First-principles data

formula & space group & system & method & VBM depth below vacuum [eV] & lab value \\
\hline
AgAlO2 (11-20) & P63/mmc, #194 & 5.8 Å slab & HSE06@PBE & 6.33 & - \\
BiSI (010) & Pnma, #62 & 6.2 Å slab & HSE06@PBE & 6.17 & BiSI (Pnma): ionisation energy 6.1 eV (approximate, BiOI contamination on sample surface) \\